Task: estimate the PBEsol result for a rhenium substitutional on germanium (Re_Ge) in A15 Mo3Ge (1 in 8).
Answer: DOS near E_F (about ±0.4 eV) 0.606 states/eV per atom

Task: estimate the PBEsol result for Pd5Bi2 (P-1, no. 2).
Answer: DOS near E_F (about ±0.4 eV) 0.498 states/eV per atom

Q: What does AM05 give for Ni substituting for Ru (site 3 of 3) in Ru6RhAl7 (P4/mmm) (8.33% Ni)?
A: The DOS near E_F (about ±0.4 eV) is 0.620 states/eV per atom.

Task: estimate the HSE06 result for Ti3AlN (Cmcm, no. 63).
Answer: DOS near E_F (about ±0.4 eV) 0.427 states/eV per atom, Hill shear modulus 118.9 GPa, isotropic Young's modulus in the Voigt–Reuss–Hill (VRH) scheme 286.7 GPa, VRH Poisson's ratio 0.206, longitudinal sound speed in the polycrystalline material 8.445 km/s and aggregate shear-wave velocity V_S 5.141 km/s

Q: What does HSE06 give for CaCu6Sb4 (P3)?
A: The DOS near E_F (about ±0.4 eV) is 0.305 states/eV per atom.

Task: estimate the HSE03 result for a neutral C interstitial in La8Ge5As (I-4) (28-atom cell).
Answer: DOS near E_F (about ±0.4 eV) 0.493 states/eV per atom

Q: What does PBEsol give for neutral titanium on the niobium site (Ti_Nb) (next to 1 Nb, 8 Ru, 1 Ta and 4 Ti) in TiTa2Nb3Ru6 (I4mm, no. 107) (24-atom cell) (remark: doubtful: the average over energy may be far from the value at the Fermi level itself, and can even change the other way)?
A: The DOS near E_F (about ±0.4 eV) is 0.745 states/eV per atom.

Task: estimate the rVV10 result for a ruthenium substitutional on tantalum (Ru_Ta) in Ta2PdS6 (C2/m, no. 12) (1 in 6).
Answer: DOS near E_F (about ±0.4 eV) 0.209 states/eV per atom